Relaxed structures from a DFT study of S on As's site next to a vacancy of Ga in GaAs (F-43m)

They can include metastable forms and reference structures, such as a clean host or a free molecule. Learned potentials proposed many of the starting structures, and made any amorphous part.

A periodic cell (As127Ga127S, charge -2), relaxed in DD-r2SCAN (8.6% exact exchange):
255
Lattice="-11.3151 11.3151 11.3151 11.3151 -11.3151 11.3151 11.3151 11.3151 -11.3151" pbc="T T T"
Ga 11.312 8.485 -8.483
As 12.73 7.073 -7.07
As 9.894 9.896 -7.069
As 7.07 12.728 -7.071
Ga 11.313 5.658 -5.656
Ga 8.471 8.475 -5.66
Ga 11.306 11.317 -5.648
Ga 8.488 14.138 -5.648
As 12.732 4.249 -4.239
As 9.898 7.071 -4.243
As 7.066 9.897 -4.245
As 4.244 12.728 -4.241
Ga 11.317 2.831 -2.827
Ga 16.98 2.84 -2.84
Ga 8.478 5.656 -2.834
Ga 14.141 5.673 -2.817
Ga 5.646 8.476 -2.839
Ga 11.303 8.497 -2.82
Ga 8.478 11.311 -2.817
Ga 5.669 14.132 -2.817
Ga 2.835 16.963 -2.821
As 12.731 1.413 -1.415
As 4.235 4.241 -1.423
As 9.899 4.247 -1.415
As 15.558 4.245 -1.414
As 7.068 7.071 -1.418
As 12.728 7.092 -1.399
As 4.241 9.897 -1.419
As 9.905 9.91 -1.406
As 1.415 12.728 -1.415
As 7.086 12.737 -1.4
As 4.252 15.556 -1.408
As 1.417 18.386 -1.414
Ga 0.002 0 -0.002
Ga 5.665 -0.007 0.009
Ga 2.828 2.826 -0.002
Ga 8.487 2.828 0.002
Ga 14.144 2.831 -0.001
Ga 5.652 5.656 -0.008
Ga 11.311 5.668 0.004
Ga 2.826 8.475 -0.015
Ga 8.479 8.502 -0.007
Ga 5.668 11.311 -0.007
Ga 2.837 14.138 0.002
Ga 0 16.971 0.002
Ga 11.209 11.409 0.061
Ga 8.563 14.064 0.078
As 1.414 -1.416 1.416
As 18.387 -1.414 1.413
As 4.244 1.414 1.416
As 9.9 1.41 1.415
As 15.562 1.412 1.408
As 1.412 4.243 1.413
As 7.071 4.247 1.413
As 12.727 4.245 1.415
As 4.243 7.071 1.413
As 9.9 7.086 1.415
As 1.417 9.896 1.408
As 7.079 9.91 1.42
As 4.254 12.73 1.414
As 1.418 15.558 1.415
Ga 8.547 11.409 2.723
Ga 5.669 -2.841 2.841
Ga 2.828 0 2.835
Ga 8.488 -0.009 2.835
Ga 14.142 -0.009 2.821
Ga 19.8 -0.001 2.827
Ga -0.001 2.829 2.831
Ga 5.658 2.831 2.832
Ga 11.314 2.827 2.829
Ga 16.973 2.826 2.827
Ga -2.828 5.656 2.829
Ga 2.829 5.658 2.827
Ga 8.489 5.668 2.825
Ga 14.143 5.66 2.832
Ga 0.002 8.485 2.827
Ga 5.665 8.497 2.818
Ga 11.318 8.51 2.832
Ga -2.832 11.315 2.832
Ga 2.838 11.317 2.821
Ga 0.001 14.144 2.829
Ga 5.69 14.147 2.826
Ga 2.837 16.971 2.835
As 4.244 -1.416 4.245
As 9.9 -1.426 4.242
As 15.551 -1.422 4.241
As 1.412 1.416 4.248
As 7.07 1.413 4.245
As 12.728 1.409 4.242
As -1.415 4.243 4.247
As 4.247 4.249 4.246
As 9.9 4.245 4.242
As 15.559 4.241 4.244
As -4.243 7.071 4.246
As 1.416 7.073 4.245
As 7.087 7.092 4.242
As 12.728 7.076 4.243
As -1.413 9.899 4.244
As 4.251 9.907 4.241
As 9.915 9.956 4.212
As 1.419 12.731 4.242
As 7.106 12.74 4.233
As -1.417 15.558 4.242
As 4.254 15.559 4.242
Ga 14.116 -2.855 5.631
Ga 8.518 8.528 5.639
Ga 5.683 11.342 5.631
Ga 5.668 -5.65 5.662
Ga 2.824 -2.822 5.666
Ga 8.478 -2.84 5.662
Ga 5.65 0.004 5.666
Ga 11.306 -0.01 5.656
Ga 16.965 -0.008 5.654
Ga 2.827 2.837 5.667
Ga 8.485 2.831 5.659
Ga 14.143 2.823 5.658
Ga -5.65 5.648 5.665
Ga 0.005 5.656 5.667
Ga 5.669 5.673 5.656
Ga 11.318 5.66 5.657
Ga -2.82 8.478 5.665
Ga 2.836 8.493 5.654
Ga 14.151 8.476 5.665
Ga -5.648 11.308 5.665
Ga 0.006 11.315 5.658
Ga -2.832 14.141 5.657
Ga 2.838 14.152 5.656
As 9.905 -4.251 7.063
As 15.545 -4.252 7.059
As 4.241 -4.238 7.076
As 1.411 -1.408 7.08
As 7.066 -1.412 7.076
As 12.727 -1.422 7.066
As -1.415 1.415 7.083
As 4.236 1.417 7.08
As 9.894 1.412 7.076
As -4.237 4.241 7.082
As 1.413 4.244 7.083
As 7.072 4.245 7.072
As 12.729 4.241 7.073
As -7.065 7.064 7.079
As -1.412 7.065 7.082
As 4.247 7.077 7.07
As 9.902 7.081 7.064
As -4.236 9.893 7.079
As 1.415 9.899 7.074
As 7.08 9.913 7.059
As -7.07 12.716 7.074
As -1.413 12.729 7.073
As 4.251 12.732 7.066
As -4.253 15.556 7.064
Ga 14.125 -5.69 8.445
Ga 8.518 11.334 8.445
Ga 8.479 -5.651 8.471
Ga 5.646 -2.818 8.497
Ga 11.303 -2.837 8.475
Ga 2.801 0.027 8.512
Ga 8.471 0.002 8.498
Ga 14.139 -0.008 8.479
Ga -0.004 2.832 8.519
Ga 5.646 2.84 8.495
Ga 11.312 2.826 8.488
Ga -2.807 5.635 8.515
Ga 2.832 5.665 8.498
Ga 8.487 5.665 8.481
Ga -5.645 8.474 8.499
Ga 0.012 8.474 8.498
Ga 5.668 8.497 8.476
Ga 11.318 8.488 8.485
Ga -8.479 11.308 8.497
Ga -2.82 11.308 8.494
Ga 2.836 11.319 8.479
Ga -5.66 14.141 8.485
As 9.9 -7.072 9.887
As 12.728 -4.259 9.881
As 7.068 -4.24 9.902
As 4.23 -1.402 9.91
As 9.898 -1.414 9.901
As 1.404 1.424 9.936
As 7.051 1.416 9.916
As -1.409 4.237 9.938
As 4.233 4.238 9.909
As 9.897 4.244 9.9
As -4.234 7.063 9.91
As 1.406 7.057 9.915
As 7.073 7.075 9.897
As -7.065 9.893 9.909
As -1.412 9.891 9.907
As 4.247 9.903 9.896
As 9.902 9.908 9.892
As -4.243 12.726 9.901
As 7.087 12.731 9.881
Ga 8.489 -8.483 11.304
Ga 11.311 -5.661 11.304
Ga 5.651 -5.65 11.316
Ga 2.81 -2.787 11.347
Ga 8.478 -2.823 11.316
Ga 5.616 0.019 11.347
Ga 11.313 -0.001 11.314
Ga 8.475 2.832 11.319
Ga -5.629 5.635 11.338
Ga 5.642 5.664 11.308
Ga -8.48 8.478 11.324
Ga -2.806 8.457 11.338
Ga 2.832 8.475 11.308
Ga 8.487 8.492 11.307
Ga 0.005 11.306 11.317
Ga 5.669 11.317 11.3
Ga 2.734 2.935 11.377
Ga 0.079 5.58 11.393
As 9.9 -9.899 12.728
As 7.071 -7.071 12.726
As 4.235 -4.234 12.732
As 9.899 -4.243 12.726
As 1.383 -1.359 12.744
As 7.062 -1.407 12.732
As 4.187 1.446 12.744
As 9.898 1.416 12.73
As -4.206 4.237 12.736
As 7.057 4.243 12.73
As -1.409 7.034 12.736
As -7.063 7.065 12.732
As 4.233 7.064 12.735
As 9.897 7.072 12.728
As -4.237 9.891 12.732
As 1.413 9.889 12.729
As -1.255 1.578 12.889
As 1.25 4.083 12.889
Ga 2.734 5.596 14.038
Ga 5.655 -2.827 14.147
Ga 5.634 2.826 14.147
Ga 8.475 5.654 14.141
Ga -0.004 8.453 14.141
Ga 5.646 8.478 14.133
Ga 2.809 0.019 14.197
Ga -2.752 5.58 14.224
As -1.255 4.083 15.395
As 4.187 4.229 15.527
As 1.404 7.037 15.548
As 4.245 -1.417 15.571
S 1.475 1.354 15.619
As 7.068 1.415 15.558
As -4.229 7.057 15.551
As 7.051 7.057 15.557
Ga -2.768 2.935 16.878
Ga -0.106 5.596 16.878
Ga 0.053 0.019 16.954
Ga 2.809 2.775 16.954
Ga 5.616 5.625 16.954
As -1.4 1.446 18.331
As 1.383 4.229 18.331
As 1.427 -1.417 18.389
As -4.236 4.238 18.378
Ga 0.003 2.826 19.778
As 1.413 1.415 21.212

A periodic cell (As127Ga127S, net moment 2 μB), relaxed in r2SCAN:
255
Lattice="-11.3357 11.3357 11.3357 11.3357 -11.3357 11.3357 11.3357 11.3357 -11.3357" pbc="T T T"
Ga 11.334 8.509 -8.511
As 12.75 7.09 -7.091
As 9.909 9.91 -7.085
As 7.085 12.75 -7.085
Ga 8.485 8.485 -5.667
Ga 11.329 11.33 -5.667
Ga 8.501 14.167 -5.667
As 12.75 4.251 -4.25
As 9.915 7.082 -4.251
As 15.584 7.084 -4.253
As 12.751 9.917 -4.252
As 7.068 9.902 -4.248
As 9.913 12.746 -4.249
As 4.253 12.752 -4.249
Ga 17.002 2.834 -2.834
Ga 8.494 5.661 -2.841
Ga 14.168 5.669 -2.833
Ga 5.642 8.473 -2.841
Ga 11.334 8.501 -2.833
Ga 2.833 11.336 -2.834
Ga 8.494 11.326 -2.832
Ga 5.673 14.17 -2.828
Ga 2.838 17.005 -2.833
As 4.22 4.237 -1.461
As 12.75 1.41 -1.412
As 15.584 4.249 -1.417
As 9.915 4.25 -1.42
As 7.078 7.079 -1.423
As 12.751 7.087 -1.414
As 4.249 9.914 -1.42
As 9.917 9.918 -1.414
As 1.418 12.754 -1.417
As 7.093 12.752 -1.407
As 4.257 15.588 -1.412
Ga 11.334 -0.01 0.008
Ga 2.83 2.837 -0.008
Ga 8.485 2.835 -0.017
Ga 14.168 2.831 0.001
Ga 19.835 2.833 0.002
Ga -0.009 5.677 0.017
Ga 5.642 5.66 -0.029
Ga 11.334 5.669 0
Ga 16.997 5.667 0.003
Ga 2.834 8.504 0.002
Ga 8.497 8.5 -0.002
Ga 0 11.341 0.003
Ga 5.67 11.333 0
Ga 2.836 14.171 0.001
Ga -0.001 17.005 0
As 1.414 -1.401 1.401
As 12.75 -1.434 1.433
As -1.414 1.418 1.412
As 4.248 1.419 1.411
As 9.909 1.416 1.409
As 15.587 1.414 1.417
As 12.751 4.25 1.416
As 1.416 4.251 1.417
As 7.068 4.253 1.401
As -1.424 7.091 1.428
As 4.249 7.081 1.412
As 9.917 7.088 1.417
As 15.584 7.084 1.418
As 1.416 9.92 1.418
As 7.089 9.921 1.419
As -1.417 12.754 1.418
As 4.253 12.752 1.417
As 1.418 15.588 1.416
Ga 2.834 0.001 2.83
Ga 8.502 -0.003 2.832
Ga 14.17 -0.004 2.836
Ga 19.838 -0.003 2.831
Ga 0 2.834 2.835
Ga 5.666 2.833 2.83
Ga 11.329 2.834 2.829
Ga 17.002 2.832 2.835
Ga -2.837 5.667 2.84
Ga 2.833 5.668 2.835
Ga 8.494 5.669 2.824
Ga 14.166 5.669 2.835
Ga 0 8.504 2.84
Ga 5.67 8.501 2.831
Ga 11.338 8.511 2.836
Ga -2.835 11.337 2.835
Ga 2.835 11.336 2.835
Ga 8.514 11.339 2.838
Ga -0.002 14.172 2.835
Ga 5.672 14.169 2.836
Ga 2.833 17.009 2.829
As 4.251 -1.417 4.248
As 7.085 1.416 4.248
As 12.75 1.417 4.248
As 9.913 4.252 4.245
As 4.251 15.588 4.248
As 9.922 -1.422 4.252
As 15.584 -1.423 4.253
As 1.415 1.414 4.251
As -1.417 4.249 4.253
As 4.253 4.252 4.251
As 15.586 4.251 4.251
As -4.253 7.084 4.253
As 1.418 7.084 4.253
As 7.093 7.094 4.25
As 12.753 7.088 4.252
As -1.417 9.92 4.253
As 4.253 9.918 4.25
As 9.944 9.944 4.257
As 1.416 12.753 4.251
As 7.091 12.755 4.253
As -1.42 15.586 4.251
Ga 5.667 -5.668 5.668
Ga 11.342 -5.675 5.741
Ga 2.832 -2.833 5.665
Ga 8.499 -2.832 5.667
Ga 14.166 -2.842 5.671
Ga 5.666 0.001 5.666
Ga 11.335 0 5.668
Ga 17.001 -0.004 5.667
Ga 2.833 2.834 5.669
Ga 8.501 2.835 5.665
Ga 14.169 2.835 5.669
Ga -5.669 5.669 5.671
Ga -0.001 5.669 5.669
Ga 5.673 5.673 5.668
Ga 11.335 5.67 5.663
Ga -2.841 8.508 5.667
Ga 2.836 8.502 5.669
Ga 8.518 8.518 5.669
Ga -0.002 11.336 5.671
Ga 5.672 11.337 5.667
Ga -2.846 14.163 5.661
Ga 2.832 14.17 5.669
Ga -0.003 17.004 5.663
As 7.084 -7.084 7.085
S 12.699 -7.031 7.139
As 15.555 -4.295 7.071
As 9.908 -4.241 7.107
As 7.083 -1.416 7.086
As 12.752 -1.417 7.085
As 4.25 1.417 7.085
As 9.918 1.419 7.083
As -4.25 4.25 7.086
As 1.416 4.251 7.087
As 7.086 4.252 7.084
As 12.752 4.253 7.085
As -7.086 7.088 7.084
As -1.42 7.087 7.086
As 4.257 7.09 7.087
As 9.921 7.088 7.084
As -4.26 9.927 7.08
As 1.418 9.917 7.086
As 7.101 9.935 7.087
As 4.251 12.749 7.087
As -1.42 12.753 7.084
As -4.26 15.581 7.079
Ga -5.724 14.139 8.426
Ga 11.342 -8.429 8.495
Ga 8.484 -5.659 8.511
Ga 14.096 -5.675 8.495
Ga 5.661 -2.831 8.501
Ga 11.326 -2.817 8.511
Ga 2.83 0.001 8.503
Ga 8.498 0.006 8.501
Ga -0.001 2.829 8.504
Ga 5.667 2.837 8.503
Ga 11.334 2.835 8.503
Ga -2.834 5.669 8.503
Ga 2.838 5.668 8.504
Ga 8.502 5.669 8.503
Ga -5.67 8.511 8.499
Ga -0.001 8.501 8.503
Ga 5.677 8.509 8.503
Ga 11.342 8.509 8.495
Ga -2.843 11.338 8.499
Ga 2.833 11.33 8.508
Ga 8.53 11.361 8.495
Ga -0.003 14.165 8.502
As 9.908 -7.063 9.929
As 7.074 -4.245 9.925
As 12.731 -4.241 9.929
As 4.249 -1.416 9.918
As 9.912 -1.406 9.925
As 1.417 1.417 9.922
As 7.083 1.418 9.918
As -1.415 4.25 9.922
As 4.25 4.25 9.922
As 9.916 4.252 9.921
As -4.251 7.088 9.92
As 1.417 7.082 9.922
As 7.085 7.086 9.922
As 12.753 7.088 9.916
As -7.091 9.944 9.894
As -1.42 9.918 9.92
As 4.251 9.91 9.928
As 9.924 9.925 9.913
As -4.276 12.759 9.894
As 7.089 12.753 9.915
Ga 2.834 -2.828 11.342
Ga 8.497 -2.83 11.34
Ga 0.003 0.002 11.345
Ga 5.666 0.001 11.337
Ga 2.84 2.827 11.347
Ga 8.495 2.833 11.342
Ga -5.659 5.669 11.343
Ga 0.006 5.661 11.343
Ga 5.665 5.665 11.345
Ga -8.503 8.518 11.319
Ga -2.833 8.5 11.34
Ga 8.503 8.506 11.334
Ga -5.672 11.339 11.323
Ga 5.67 11.333 11.335
Ga -2.818 2.835 11.352
Ga 2.832 8.485 11.352
As -7.085 7.094 12.744
As -4.253 9.921 12.748
As 7.083 -7.084 12.754
As 1.421 -1.408 12.761
As 7.084 -1.417 12.753
As -1.392 1.423 12.778
As 4.259 1.408 12.755
As 1.422 4.245 12.761
As 7.076 4.246 12.761
As -4.235 4.253 12.769
As -1.412 7.079 12.759
As 4.244 7.059 12.778
As 9.915 7.086 12.752
As 7.082 9.914 12.755
Ga 5.666 -2.833 14.171
Ga 2.819 0.034 14.204
Ga 0.076 2.803 14.225
Ga 5.633 2.848 14.204
Ga 2.864 5.591 14.225
Ga -2.805 5.66 14.195
Ga 8.492 5.665 14.172
Ga -5.666 8.501 14.167
Ga 0.007 8.473 14.195
Ga 5.664 8.489 14.173
As 4.259 -1.415 15.578
As 7.082 1.408 15.578
As -1.373 4.237 15.617
As 1.43 7.041 15.617
As -4.246 7.081 15.588
As 7.059 7.059 15.593
As 1.565 1.508 15.678
As 4.159 4.103 15.678
Ga 2.84 -2.822 16.997
Ga 5.633 0.034 17.018
Ga 0.076 0.056 16.973
Ga -2.826 2.837 17.007
Ga 5.612 5.591 16.973
As 4.159 1.508 18.272
As 1.422 -1.409 18.415
As -1.373 1.447 18.407
Ga 2.864 0.055 19.761
As 1.43 1.447 21.21
Ga 0.007 0.025 22.642

A periodic cell (As127Ga127S, charge -1, net moment 1 μB), relaxed in r2SCAN:
255
Lattice="-11.3357 11.3357 11.3357 11.3357 -11.3357 11.3357 11.3357 11.3357 -11.3357" pbc="T T T"
Ga 11.331 8.504 -8.499
Ga 8.502 11.336 -8.502
As 12.75 7.09 -7.08
As 9.913 9.916 -7.08
As 7.086 12.753 -7.083
Ga 11.332 5.674 -5.662
Ga 8.489 8.493 -5.667
Ga 5.667 11.333 -5.668
Ga 11.328 11.338 -5.657
As 12.753 4.258 -4.245
As 9.918 7.094 -4.241
As 7.083 9.917 -4.249
As 4.253 12.753 -4.248
As 4.259 18.409 -4.244
Ga 11.336 2.836 -2.832
Ga 8.496 5.668 -2.838
Ga 14.168 5.681 -2.824
Ga 5.662 8.495 -2.841
Ga 11.326 8.523 -2.812
Ga 8.498 11.334 -2.818
Ga 5.678 14.161 -2.822
Ga 2.835 16.995 -2.83
As 7.085 1.416 -1.418
As 12.753 1.417 -1.418
As 4.246 4.248 -1.426
As 9.917 4.254 -1.417
As 15.594 4.252 -1.425
As 7.083 7.084 -1.42
As 12.752 7.105 -1.4
As 4.248 9.915 -1.422
As 9.925 9.947 -1.385
As 1.416 12.751 -1.418
As 7.096 12.759 -1.402
As 4.252 15.583 -1.415
As 1.418 18.419 -1.418
Ga 5.67 -0.001 0.005
Ga 11.339 -0.005 0.003
Ga 2.832 2.833 -0.003
Ga 8.501 2.835 0.001
Ga 14.174 2.833 -0.005
Ga 5.664 5.668 -0.006
Ga 11.333 5.675 0.003
Ga 2.833 8.491 -0.013
Ga 8.497 8.513 -0.004
Ga 5.676 11.331 -0.006
Ga 2.838 14.165 0.003
Ga -0.002 17.003 0.001
Ga 5.675 16.994 0.006
Ga 2.834 19.835 0.005
Ga 8.568 14.097 0.07
As 1.415 -1.416 1.418
As 7.086 -1.418 1.417
As 18.423 -1.415 1.415
As -1.417 1.419 1.415
As 4.249 1.419 1.418
As 9.917 1.416 1.417
As 15.593 1.415 1.41
As 1.414 4.25 1.415
As 7.083 4.253 1.416
As 12.754 4.252 1.414
As 4.248 7.081 1.415
As 9.919 7.094 1.418
As 1.418 9.912 1.41
As 7.084 9.918 1.419
As 4.257 12.751 1.416
As 1.417 15.587 1.417
Ga 8.549 11.404 2.731
Ga 2.832 0.001 2.837
Ga 8.499 -0.001 2.838
Ga 14.17 -0.005 2.827
Ga 0 2.834 2.836
Ga 5.665 2.838 2.836
Ga 11.335 2.833 2.834
Ga 17.006 2.832 2.832
Ga -2.832 5.665 2.834
Ga 2.833 5.667 2.834
Ga 8.503 5.675 2.831
Ga 14.171 5.667 2.835
Ga 0.002 8.499 2.832
Ga 5.67 8.505 2.827
Ga 11.337 8.516 2.839
Ga -2.834 11.333 2.835
Ga 2.838 11.335 2.827
Ga 0 14.169 2.834
Ga 5.684 14.175 2.83
Ga 2.834 17.006 2.838
As 9.918 -1.418 4.248
As 15.587 -1.417 4.249
As 12.752 1.415 4.25
As 12.753 7.084 4.249
As 4.25 9.917 4.249
As 9.932 9.967 4.221
As 7.094 12.737 4.228
As -4.251 12.751 4.249
As 1.419 12.752 4.25
As 4.252 15.586 4.248
As 4.251 -1.417 4.255
As 1.416 1.418 4.257
As 7.079 1.419 4.255
As -1.416 4.25 4.256
As 15.589 4.249 4.251
As 4.252 4.256 4.256
As 9.915 4.251 4.251
As -4.249 7.082 4.254
As 1.416 7.082 4.253
As 7.097 7.1 4.251
As -1.415 9.916 4.251
As -1.418 15.59 4.251
Ga 2.829 -2.827 5.677
Ga 8.502 -2.841 5.662
Ga 14.16 -2.842 5.652
Ga 5.66 0.004 5.677
Ga 11.329 -0.002 5.668
Ga -2.831 2.829 5.677
Ga 2.831 2.841 5.678
Ga 8.495 2.837 5.674
Ga 14.171 2.83 5.669
Ga -5.659 5.658 5.674
Ga 0.004 5.664 5.677
Ga 5.676 5.679 5.669
Ga 11.337 5.668 5.666
Ga -2.824 8.492 5.674
Ga 2.836 8.502 5.668
Ga 8.53 8.535 5.651
Ga 14.18 8.484 5.674
Ga -5.651 11.325 5.674
Ga 0.004 11.334 5.669
Ga 5.675 11.345 5.652
Ga -2.834 14.168 5.666
Ga 2.835 14.176 5.668
As 9.927 -4.273 7.056
As 15.58 -4.256 7.073
As 4.252 -4.248 7.086
As 1.414 -1.407 7.1
As 7.082 -1.419 7.087
As 12.752 -1.419 7.079
As -1.416 1.418 7.098
As 4.241 1.419 7.1
As 9.911 1.416 7.09
As -4.244 4.248 7.095
As 1.415 4.25 7.098
As 12.751 4.248 7.084
As 7.075 4.251 7.094
As -1.415 7.077 7.095
As 4.251 7.086 7.087
As 9.919 7.09 7.077
As -4.24 9.91 7.092
As 1.416 9.916 7.088
As 7.09 9.925 7.073
As -7.075 12.734 7.087
As -1.415 12.754 7.084
As 4.252 12.753 7.079
As -4.257 15.585 7.077
Ga 8.505 -5.672 8.481
Ga 14.163 -5.694 8.466
Ga 5.66 -2.827 8.51
Ga 11.335 -2.847 8.483
Ga 2.808 0.025 8.535
Ga 8.488 0.001 8.511
Ga 14.168 -0.004 8.498
Ga -0.008 2.841 8.534
Ga 5.645 2.843 8.524
Ga 11.332 2.833 8.503
Ga -2.815 5.649 8.528
Ga 2.835 5.671 8.517
Ga 8.501 5.673 8.498
Ga -5.66 8.493 8.509
Ga 0.008 8.491 8.513
Ga 5.674 8.507 8.495
Ga 11.336 8.5 8.499
Ga -8.494 11.327 8.509
Ga -2.826 11.334 8.506
Ga 2.837 11.336 8.498
Ga 8.527 11.342 8.466
Ga -5.666 14.168 8.499
Ga 5.68 14.17 8.483
As 9.92 -7.087 9.907
As 7.086 -4.253 9.91
As 12.753 -4.268 9.898
As 4.24 -1.406 9.93
As 9.917 -1.425 9.91
As 7.064 1.416 9.936
As 9.914 4.252 9.918
As -4.247 7.08 9.924
As 1.41 7.073 9.934
As 7.085 7.086 9.916
As -7.079 9.913 9.925
As -1.414 9.917 9.92
As 4.254 9.921 9.914
As 9.921 9.923 9.91
As 7.101 12.752 9.898
As 1.399 1.435 9.966
As -1.415 4.248 9.958
As 4.222 4.244 9.951
Ga 11.336 -11.334 11.332
Ga 8.504 -8.5 11.327
Ga 5.666 -5.663 11.333
Ga 11.334 -5.67 11.327
Ga 8.496 -2.833 11.333
Ga 11.336 -0.005 11.331
Ga 8.494 2.836 11.339
Ga 5.656 5.672 11.331
Ga -2.825 8.493 11.342
Ga 2.838 8.493 11.33
Ga 8.501 8.505 11.33
Ga 5.678 11.336 11.322
Ga 2.817 -2.796 11.368
Ga 5.629 0.016 11.368
Ga -0.089 0.108 11.428
Ga 2.725 2.922 11.428
Ga 0.072 5.601 11.405
As 7.085 -7.084 12.749
As 9.917 -4.251 12.749
As 9.917 1.415 12.75
As -4.242 4.243 12.737
As -1.409 7.075 12.737
As 4.246 -4.243 12.753
As 1.389 -1.363 12.779
As 7.077 -1.412 12.753
As 4.197 1.445 12.779
As 7.075 4.25 12.753
As -7.084 7.083 12.753
As 4.251 7.085 12.755
As 9.915 7.086 12.752
As 1.418 9.912 12.751
As -1.294 1.599 12.944
As 1.234 4.127 12.944
Ga 2.765 5.62 14.067
Ga 5.669 -2.836 14.171
Ga 2.821 0.012 14.233
Ga 5.653 2.832 14.175
Ga -2.807 5.641 14.16
Ga 8.494 5.666 14.167
Ga -5.664 8.498 14.17
Ga -0.006 8.485 14.166
Ga 5.664 8.499 14.163
As -1.359 4.192 15.477
As 4.258 -1.424 15.604
S 1.472 1.362 15.644
As 4.202 4.237 15.556
As -4.243 7.076 15.579
As 1.432 7.075 15.564
As 7.069 7.072 15.587
Ga -2.795 2.844 16.921
Ga -0.01 5.629 16.921
Ga 0.065 0.001 16.98
Ga 2.832 2.769 16.98
Ga 5.634 5.639 16.987
Ga -5.661 5.667 16.998
As 1.435 -1.427 18.423
As -1.387 1.426 18.371
As -4.23 4.242 18.391
As 1.407 4.221 18.371
Ga 0.002 2.831 19.819
As 1.417 1.417 21.248
